{"compound": "BaMn2As2O", "space_group": "P4/mmm, #123", "system": "parallel spins", "method": "DFT (PBEsol)", "net spin moment [μB/atom]": 1.07}
{"compound": "BiTiF6", "space_group": "R-3", "method": "DFT-LDA", "net spin moment [μB/atom]": 0.12}
{"compound": "CeCoSb2", "space_group": "P4/nmm, #129", "system": "↑↑↓↓ spin order", "method": "DFT (PBEsol)", "net spin moment [μB/atom]": 0.00}
{"compound": "Mn3S2Se", "space_group": "P6_3mc, #186", "method": "DFT-LDA", "net spin moment [μB/atom]": 2.45}
{"compound": "IrNiPd4", "space_group": "Amm2, #38", "method": "BLYP", "net spin moment [μB/atom]": 0.37}
{"compound": "PtNi7", "space_group": "P-6m2, #187", "system": "-2.4% equibiaxial strain in (0001)", "method": "r2SCAN meta-GGA", "net spin moment [μB/atom]": 0.65}
{"compound": "CoVRhSe4", "space_group": "Cm, #8", "method": "DFT (PBEsol)", "net spin moment [μB/atom]": 0.10}
{"compound": "MnWP2", "space_group": "P6_3/mmc, #194", "method": "r2SCAN meta-GGA", "net spin moment [μB/atom]": 0.63}
{"compound": "Fe2Ni9As", "space_group": "P4/mmm, #123", "system": "at a pressure of 2.5 GPa", "method": "r2SCAN meta-GGA", "net spin moment [μB/atom]": 0.97}
{"compound": "Rb2MnI6", "space_group": "Fm-3m, #225", "system": "in the unit cell of K2MnI6", "method": "DFT (PBEsol)", "net spin moment [μB/atom]": 0.35}
{"compound": "TiMnRh2", "space_group": "P4/mmm, #123", "system": "in the unit cell of ScMnRh2", "method": "WC", "net spin moment [μB/atom]": 1.17}
{"compound": "Hf3TiFe2", "space_group": "Amm2, #38", "method": "r2SCAN meta-GGA", "net spin moment [μB/atom]": 0.39}
{"compound": "ScNi5", "space_group": "P6/mmm", "method": "vdW-DF-C09", "remark": "doubtful: the smearing may have much effect on the result", "net spin moment [μB/atom]": 0.00}
{"compound": "CoPd5", "space_group": "P-6m2, #187", "method": "DFT (PBEsol)", "net spin moment [μB/atom]": 0.61}
{"compound": "Cs2CrBr6", "space_group": "Fm-3m, #225", "system": "uniaxial ε_[110] = +3%, ε_⊥ = 0", "method": "DFT (PBEsol)", "net spin moment [μB/atom]": 0.23}
{"compound": "CsMnNiCl6", "space_group": "P312, #149", "method": "v2-sregTM", "net spin moment [μB/atom]": 0.67}